* Si(100)-(2×1), with one Cl on each dimer atom, etch step (*Ge)2(*SiCl)SiCl + Cl(g) → (*Ge)2SiCl2 + *SiCl• (Cl• breaking the Si-Si dimer bond; Ge in place of two of the site's Si neighbours), 1.18 nm² cell: RPBE//r²SCAN+rVV10 (remark: r2SCAN+rVV10 missed its lab check on barriers; its electronic state is in doubt; other bonds change too; semilocal DFT tends to lower or remove radicals' barriers; the etchant has already bound at the start; the path was followed in a higher electronic state; the saddle covers only part of the step; the saddle may be that of another motion) reverse barrier 0.20 eV